compound & case & theory & remark & C 1s XPS peak position on a binding-energy scale zeroed at the adsorbate-free surface's vacuum level and calibrated with one measured line [eV] \\
\hline
(101) face of alpha-cristobalite SiO$_2$ with 2.4 O-bound trimethylsilyl groups and 2.4 OH groups per square nanometre & surface C atom (bonded to 3 H, and to O of the adsorbate; 1.2 Å below the adsorbate-free surface's top heavy atom) beside reacted H2O2 (split into CH4O (with CH3 from the slab, with no bond to the surface) and OH (on Si)), adsorbed at an areal density of 0.61/nm² & r2SCAN ΔSCF on r2SCAN+rVV10 geometries & its lab check passed, but had no case like this; one of several forms of this termination; other products may be lower & 290.90 \\